Computed values

According to optB88-vdW//rev-vdW-DF2, Al(CH3)Cl2 adsorbed on W(110) (remark: the same calculation in rev-vdW-DF2 missed its lab check; some starts fell apart, so it may be short-lived) has an adsorption energy (negative if bound) of -2.36 eV and a formation energy (against Al(s), CH4(g), HCl(g) and H2(g)) of -4.14 eV.